Computed values

AM05 gives Cd substituting for Au in Be12Au (I4/mmm) (1 in 4) (remark: doubtful: it includes the strain energy of another functional's geometry) a ΔE_sub of 1.39 eV. r2SCAN gives a Se_N center (next to 3 Be and 1 P) in Be2PN3 (Cmc21) (substitution level 1/18) (remark: doubtful: two programs disagree under PBEsol) a ΔE_sub of 6.92 eV.